Ca1 Cd1 P4 Sn2 [I-4]; DFT (r2SCAN); density 3.914 g/cm³; mean distance to the nearest neighbour 2.563 Å; lattice constant a 6.202 Å; lattice constant c 11.33 Å; mean distance from the Ca site to its 4 nearest neighbours 2.781 Å
C4 Hf1 Sc1 Ti2 [P2/m]; DFT (r2SCAN); density 6.741 g/cm³; mean distance to the nearest neighbour 2.218 Å; lattice constant a 5.495 Å; lattice constant b 3.172 Å; lattice constant c 5.503 Å; β of the conventional cell 109.5 °
C1 Mo1 V1 [P21/m]; DFT (r2SCAN); density 7.546 g/cm³; mean distance to the nearest neighbour 2.047 Å; lattice constant a 4.562 Å; lattice constant b 2.974 Å; lattice constant c 5.156 Å; β of the conventional cell 90.29 °
Ga1 P3 Sb2 [R3]; DFT (r2SCAN); density 4.433 g/cm³; mean distance to the nearest neighbour 2.501 Å; lattice constant a 7.811 Å; lattice constant c 17.28 Å; mean distance from the Sb site to its 4 nearest neighbours 2.662 Å
Pb1 S2 Zn1 [Pmn21]; DFT (r2SCAN); density 5.528 g/cm³; mean distance to the nearest neighbour 2.416 Å; lattice constant a 3.942 Å; lattice constant b 10.18 Å; lattice constant c 5.042 Å; mean distance from the Pb site to its 4 nearest neighbours 2.941 Å
Cd1 Cu2 Hf1 Se2 Te2 [Fmm2]; hybrid DFT (HSE06); density 6.253 g/cm³; mean distance to the nearest neighbour 2.549 Å; lattice constant a 8.591 Å; lattice constant b 8.613 Å; lattice constant c 11.93 Å; mean distance from the Cu site to its 4 nearest neighbours 2.550 Å
CaHfF6 [Fm-3m]; hybrid DFT (HSE06); density 3.580 g/cm³; mean distance to the nearest neighbour 2.026 Å; lattice constant a 8.513 Å [experimental value: a = 8.462 Å (ordered ReO3 type, cubic, 298 K)]
ScB3N4 [Pm]; DFT (r2SCAN); density 3.396 g/cm³; mean distance to the nearest neighbour 1.556 Å; lattice constant a 4.456 Å; lattice constant b 2.645 Å; lattice constant c 5.536 Å; β of the conventional cell 90.83 °
Hg3 Mg1 S5 Se1 Zn2 [Cm]; DFT (r2SCAN); density 5.823 g/cm³; mean distance to the nearest neighbour 2.439 Å; lattice constant a 17.93 Å; lattice constant b 4.033 Å; lattice constant c 8.071 Å; β of the conventional cell 103.2 °
Au2 Ba1 Se4 Sn1 [I222]; DFT (r2SCAN); density 6.727 g/cm³; mean distance to the nearest neighbour 2.584 Å; lattice constant a 6.850 Å; lattice constant b 8.213 Å; lattice constant c 8.476 Å; mean distance from the Se site to its 2 nearest neighbours 2.506 Å
As2 Ni2 Zr1 [P-3m1]; DFT (r2SCAN); density 7.416 g/cm³; mean distance to the nearest neighbour 2.397 Å; lattice constant a 3.929 Å; lattice constant c 6.003 Å; mean distance from the Zr site to its 12 nearest neighbours 2.908 Å
Cs2 H6 Sn1 [P-3m1]; DFT (r2SCAN); density 3.945 g/cm³; mean distance to the nearest neighbour 2.148 Å; lattice constant a 6.163 Å; lattice constant c 4.997 Å; mean distance from the Cs site to its 12 nearest neighbours 3.157 Å
Bi2 Ge2 Se5 Te1 [Cm]; r2SCAN+D3(BJ); density 6.192 g/cm³; mean distance to the nearest neighbour 2.509 Å; lattice constant a 6.984 Å; lattice constant b 11.96 Å; lattice constant c 6.972 Å; β of the conventional cell 91.06 °
As2Sb2S3Se3 [R3m]; r2SCAN+D3(BJ); density 5.120 g/cm³; mean distance to the nearest neighbour 2.655 Å; lattice constant a 3.820 Å; lattice constant c 55.93 Å; mean distance from the As site to its 6 nearest neighbours 2.695 Å
C1 Si5 [Imm2]; DFT (r2SCAN); density 2.582 g/cm³; mean distance to the nearest neighbour 2.063 Å; lattice constant a 3.556 Å; lattice constant b 10.82 Å; lattice constant c 5.095 Å; mean distance from the C site to its 4 nearest neighbours 1.977 Å
Cu1 Li1 Zr4 [Cmmm]; DFT (r2SCAN); density 6.074 g/cm³; mean distance to the nearest neighbour 2.896 Å; lattice constant a 4.579 Å; lattice constant b 11.30 Å; lattice constant c 4.600 Å; mean distance from the Li site to its 12 nearest neighbours 3.016 Å
Cu1 Sn2 [Pnnm]; DFT (r2SCAN); density 7.470 g/cm³; mean distance to the nearest neighbour 2.608 Å; lattice constant a 5.335 Å; lattice constant b 6.796 Å; lattice constant c 3.690 Å; mean distance from the Cu site to its 6 nearest neighbours 2.631 Å
Cu2 Hg1 O4 [I41/amd]; DFT (r2SCAN); density 7.462 g/cm³; mean distance to the nearest neighbour 1.888 Å; lattice constant a 5.451 Å; mean distance from the Hg site to its 4 nearest neighbours 2.235 Å
Ni1 Pd1 Pt1 Si3 [R3m]; DFT (r2SCAN); density 8.321 g/cm³; mean distance to the nearest neighbour 2.325 Å; lattice constant a 3.647 Å; lattice constant c 23.10 Å; mean distance from the Pd site to its 8 nearest neighbours 2.627 Å
ScGe [P21/m]; DFT (r2SCAN); density 5.122 g/cm³; mean distance to the nearest neighbour 2.687 Å; mean distance from Ge to its 2 nearest neighbours 2.612 Å
Hg1 Pd1 Sc4 [P4/mmm]; DFT (r2SCAN); density 6.236 g/cm³; mean distance to the nearest neighbour 2.943 Å; lattice constant a 3.295 Å; lattice constant c 11.94 Å; mean distance from the Sc site to its first shell of neighbours 3.250 Å
YIrRh2C [P4/mmm]; DFT (r2SCAN); density 11.46 g/cm³; mean distance to the nearest neighbour 2.242 Å; lattice constant a 4.220 Å; lattice constant c 4.060 Å; mean distance from the Ir site to its 2 nearest neighbours 2.030 Å
Al4 Bi1 Ga3 P6 [R3m]; DFT (r2SCAN); density 3.877 g/cm³; mean distance to the nearest neighbour 2.385 Å; lattice constant a 3.938 Å; lattice constant c 68.11 Å; mean distance from the Bi site to its 4 nearest neighbours 2.636 Å
CsCl-type VRu, -1.5% (110) biaxial strain; DFT (r2SCAN); density 9.608 g/cm³; mean distance to the nearest neighbour 2.547 Å; shortest distance from Ru to its first shell of neighbours 2.547 Å; longest distance from Ru to its first shell of neighbours 2.603 Å; strain normal to the (110) plane 1.684 %